Q: What does r2SCAN meta-GGA give for CuZrNS in R-3m?
A: The rate of change of the band gap with pressure is 21.5 meV/GPa, the calculated V(dE_g/dV) is -3.14 eV, the calculated volume deformation potential of the minimum direct band gap is -4.47 eV and the K is 146 GPa.